First-principles data

Rb2TcCl6 (space group Fm-3m) by r2SCAN+rVV10 → E_form -1.75 eV atom⁻¹
InSb2Se (space group P21/m) by r2SCAN+rVV10 → E_form -0.26 eV atom⁻¹
MgPd3Ag intermetallic (space group C2/c, no. 15) by r2SCAN → E_form -0.36 eV atom⁻¹
CaRh3GeSi (space group P-6m2) by r2SCAN → E_form -0.86 eV atom⁻¹
Ti2V intermetallic (space group P21/m, no. 11) by r2SCAN → E_form 0.05 eV atom⁻¹
Sc6Mn2Ga intermetallic (space group Immm, no. 71) by r2SCAN → E_form -0.16 eV atom⁻¹
ScTiB4 (space group P6/mmm) by r2SCAN → E_form -1.01 eV atom⁻¹
CuF (space group I41/amd) by r2SCAN → E_form -1.13 eV atom⁻¹